diffusion of Ti along the Rh(111)–TaN(0001) coincidence boundary, with Ta-terminated WC-type TaN, 16:13 lattice match, 13.9° rotation, strains of 1.5% and 1.5% in TaN / RPBE (remark: the same calculation in r2SCAN missed its lab check; an idealized interface) / energy change on segregation from the lowest-energy site in bulk Rh (negative if energetically favourable): 0.15 eV